Simulation summary

Crystal  Theory  Remark  Result
non-crystalline Nb₀.₄₃Si₀.₃₅Ti₀.₂₂O₂.₂₁  r2SCAN with HSE06's shift  a learned potential made the glass  computed Tauc gap 4.316 eV; refractive index at 633 nm 1.951
non-crystalline La₀.₆₈Si₀.₂₃Hf₀.₀₉O₁.₆₆  r2SCAN with HSE06's shift  a learned potential made the glass  computed Tauc gap 5.505 eV; refractive index at 633 nm 1.944
non-crystalline Se₀.₃₄As₀.₃₁Sb₀.₂₈Si₀.₀₇  r2SCAN with HSE06's shift  a learned potential made the glass; this method failed a lab check: Tauc gap, between like materials  computed Tauc gap 0.784 eV
non-crystalline silicon barium oxynitride (Ba/(Si+Ba) = 0.27, N/(N+O) = 0.11)  r2SCAN with HSE06's shift  a learned potential made the glass  computed Tauc gap 5.647 eV; refractive index at 633 nm 1.647